crystal & case & method & remark & result \\
\hline
cubic ZnTe & Zn-site Ga (Ga$_\text{Zn}$), 1E20 defects/cc, defect charge +1, free-carrier scattering off & r²SCAN + T-matrix and Boltzmann transport & this method missed its lab check on dopants that give free carriers; the defect's scattering is probably a little low & average phonon-defect scattering rate at 0.5 THz 0.018 ns⁻¹; average phonon-defect scattering rate at 1 THz 0.36 ns⁻¹; average phonon-defect scattering rate at 1.5 THz 4.8 ns⁻¹; average phonon-defect scattering rate at 2 THz 7.5 ns⁻¹ \\
sinoite (Si$_2$N$_2$O) & complex of Si-site P and O-site F (P$_\text{Si}$–F$_\text{O}$), charge -1, spin 1/2, about C1 symmetry, nucleus: O with 2 Si at 1.59 to 1.62 Å, 2.84 Å from the atom with the most spin & DFT-HSE06 & this charge is never the stable one & ¹⁷O HFC principal value A$_{ii}$ (lowest in magnitude) -20.3 MHz; ¹⁷O A-tensor eigenvalue of intermediate magnitude -20.7 MHz; oxygen-17 hyperfine interaction tensor eigenvalue farthest from zero -39.0 MHz; core correction A$_{1c}$ to the ¹⁷O Fermi-contact hyperfine coupling 4.51 MHz \\